DFT (PBE) run on P2TaZr (space group #156), under 6 GPa pressure finished: a = 3.519 angstrom, cell length c = 7.645 angstrom, calculated density = 6.767 g cm⁻³, mean NN distance = 2.415 angstrom, average of the 4 shortest interatomic distances from the P site = 2.454 angstrom
PBE+D3(BJ) run on zirconium tetraiodide (space group #13), -1.2% [100] uniaxial strain finished: a = 7.076 angstrom, b lattice parameter = 8.375 angstrom, cell length c = 7.000 angstrom, calculated density = 5.032 g cm⁻³, mean NN distance = 2.778 angstrom, shortest Zr–neighbor distance in the first coordination shell = 2.714 angstrom [expt.: unstrained ZrI4 (monoclinic, P2/c): density = 4.793 g/cm³]
DFT (PBE) run on Ag2Cs3KSb2 (space group #6), biaxial ε∥ = +1.5%, (001) plane finished: a = 7.035 angstrom, b lattice parameter = 6.900 angstrom, cell length c = 7.307 angstrom, calculated density = 4.399 g cm⁻³, mean NN distance = 3.291 angstrom, shortest Cs–neighbor distance in the first coordination shell = 3.856 angstrom
DFT (PBE) run on TaNb3C2N2 (space group Pmm2), -2.25% biaxial strain in the (100) plane finished: a = 3.100 angstrom, b lattice parameter = 5.333 angstrom, cell length c = 5.143 angstrom, calculated density = 9.992 g cm⁻³, mean NN distance = 2.178 angstrom, shortest C–neighbor distance in the first coordination shell = 2.177 angstrom
DFT (PBEsol) run on MoO9W2 (space group #65), biaxial ε∥ = -0.8%, (001) plane finished: a = 7.348 angstrom, b lattice parameter = 12.70 angstrom, cell length c = 3.806 angstrom, calculated density = 5.684 g cm⁻³, mean NN distance = 1.893 angstrom, shortest Mo–neighbor distance in the first coordination shell = 1.885 angstrom
r2SCAN+rVV10 run on AlBNP (space group #8) finished: a = 15.69 angstrom, b lattice parameter = 2.917 angstrom, cell length c = 4.435 angstrom, calculated density = 2.711 g cm⁻³, mean NN distance = 1.727 angstrom, interaxial angle β in the conventional cell = 92.55 degrees
DFT (PBE) run on MoSe4V, 2D form finished: a = 3.310 angstrom, b lattice parameter = 5.780 angstrom, mean NN distance = 2.511 angstrom, thickness excluding van der Waals radii = 3.299 angstrom
DFT (PBEsol) run on InGa2P3 (space group Cm) finished: a = 14.61 angstrom, b lattice parameter = 3.931 angstrom, cell length c = 9.447 angstrom, calculated density = 4.416 g cm⁻³, mean NN distance = 2.382 angstrom, interaxial angle β in the conventional cell = 105.8 degrees
DFT (PBEsol) run on ordered Hf0.75Ti0.25B (space group #65), under 9 GPa pressure finished: a = 6.576 angstrom, b lattice parameter = 9.312 angstrom, cell length c = 3.302 angstrom, calculated density = 10.29 g cm⁻³, mean NN distance = 2.295 angstrom, shortest Hf–neighbor distance in the first coordination shell = 2.330 angstrom
DFT (PBE) run on CoCuNi (space group #156), -1.6% [11-20] uniaxial strain finished: a = 2.506 angstrom, cell length c = 6.227 angstrom, calculated density = 8.985 g cm⁻³, mean NN distance = 2.458 angstrom, shortest Co–neighbor distance in the first coordination shell = 2.456 angstrom, largest Co–ligand distance in the first coordination shell = 2.566 angstrom
DFT (PBEsol) run on AlSbZr6 (space group #12), biaxial ε∥ = +2%, (001) plane finished: a = 10.41 angstrom, b lattice parameter = 4.315 angstrom, cell length c = 8.413 angstrom, calculated density = 6.743 g cm⁻³, mean NN distance = 2.997 angstrom, shortest Sb–neighbor distance in the first coordination shell = 3.072 angstrom
PBE+D3(BJ) run on MgSnO2 (space group I4mm) finished: a = 3.847 angstrom, cell length c = 9.207 angstrom, calculated density = 4.266 g cm⁻³, mean NN distance = 2.064 angstrom